Simulation summary

Ga2SiGeO6 [P31m], at 3 GPa by r2SCAN → volume per atom 11.8 Å³ per atom
Pb3Cd2S5 [R-3m] by HSE06 → calculated smallest direct gap 1.465 eV